First-principles data

Compound & Theory & Result \\
\hline
VN(110)–Ir(001) interface & r²SCAN+rVV10 & work of separation 4.11 J/m²; work of adhesion (at most twice the metal's surface energy) 4.11 J/m²; contact angle 81 degrees; spacing 1.89 Å \\
monoclinic Ba2ZnO3(001) grown on cubic AlP(110) & r²SCAN+rVV10 & work of separation 1.73 J/m²; shortest distance across 1.77 Å; interface dipole -2.25 eV \\
triclinic Te3SeO8(001) grown on tetragonal AlInAs2(100) [zincblende (110)] & r²SCAN+rVV10 & work of separation 0.54 J/m²; shortest distance across 1.78 Å; interface dipole -0.50 eV \\
cubic AgI(110) grown on tetragonal BaSrTi2O6(100) [perovskite (110)] & r²SCAN+rVV10 & work of separation 0.45 J/m²; shortest distance across 2.22 Å; interface dipole 0.70 eV \\